First-principles data

compound, case, functional, remark, O 1s XPS binding energy shift (initial-state approximation) referenced to the mean of all O sites in the defect-free film [eV], initial-state ΔBE(O 1s) vs. the same atom without the defect [eV]
InGaZnO4 in the amorphous state, "O atom (bonded to 1 In, 1 Ga and 1 Zn; 3.92 Å from the defect) at interstitial H (charge -1; as H on metal; nearest metals Zn at 1.7 Å, Zn at 1.7 Å, Zn at 2.6 Å, Zn at 2.8 Å and Zn at 3.3 Å)", DFT-r2SCAN, "not checked against measurements; a learned potential made the glass; usually not the lowest form at this charge; includes a lasting rearrangement of the glass; without the cell's charged background, about 0.2 eV higher per unit of positive charge; with the core hole its sign may differ", 0.10, 0.21